Simulation summary

orthorhombic CaF7Nb in Pmmn, no. 59; DFT-HSE06; volume: 15 Å³ per atom
Fe5Sn3 in Cmcm; DFT-PBE; largest atomic moment: 2.49 μB; magnetisation: 1.05 T; size of the spin polarisation at Fermi level: 27 %; lead of parallel spins over the best other order: 64 meV per magnetic atom [observed: Fe5Sn3 (B8_2, P63/mmc): ordered moment = 2.1 μB (for Fe, 77 K)]
SrCo2H6 in Pmma; DFT-r2SCAN; net moment: 0.0 μB per atom
orthorhombic AuO4Re in Cmcm, no. 63; DFT-PBE; volume: 23 Å³ per atom